Computed values

tetragonal Zr$_2$AuAg(110) (space group P4mm), slab thickness = 9.8 Å
functional: r2SCAN meta-GGA
workfunction: 4.18 eV